{"compound": "In2SnI2Br2", "space_group": "No. 12", "method": "r2SCAN+rVV10", "electron mass parallel to the b-axis [m_0]": 0.28, "conduction-band effective mass at 19° from the a axis [m_0]": 0.76, "electron effective mass at 19° from the normal to the ab plane [m_0]": 1.8}
{"compound": "NaMgSb", "space_group": "No. 129", "method": "r2SCAN+rVV10", "effective mass of conduction electrons within the a–b plane [m_0]": 0.43, "electron effective mass along the c axis [m_0]": 0.49}
{"compound": "K4CaBr6", "space_group": "No. 167", "method": "r2SCAN+rVV10", "effective mass of conduction electrons within the a–b plane [m_0]": 0.40, "electron effective mass along the c axis [m_0]": 0.36}
{"compound": "CsGdTeS", "space_group": "No. 187", "method": "r2SCAN+rVV10", "effective mass of conduction electrons within the a–b plane [m_0]": 0.53, "electron effective mass along the c axis [m_0]": 0.85}
{"compound": "Cu2P8Se3Br2", "space_group": "Pbcm", "method": "r2SCAN+rVV10", "electron effective mass along the a axis [m_0]": 0.71, "electron effective mass along the c axis [m_0]": 0.71, "electron mass parallel to the b-axis [m_0]": 1.2}
{"compound": "BaMg2F7", "space_group": "No. 65", "method": "r2SCAN meta-GGA", "electron effective mass along the a axis [m_0]": 43}
{"compound": "RaPuBr6", "space_group": "R-3", "method": "r2SCAN+rVV10", "effective mass of conduction electrons within the a–b plane [m_0]": 20, "electron effective mass along the c axis [m_0]": 8.3}
{"compound": "BaRuO4", "space_group": "No. 14", "method": "r2SCAN meta-GGA", "electron mass parallel to the b-axis [m_0]": 14, "electron effective mass at 11° from the c axis [m_0]": 18, "m_e* (11° from a*) [m_0]": 26}